DFT results

1. monoclinic Mg₂CdSc₆In₃ (No. 12): LAK (remark: doubtful: it includes the strain energy of another functional's geometry) E_mix (ref. MgSc₂In and CdSc₂In, both P4/mmm) 4.726 meV atom⁻¹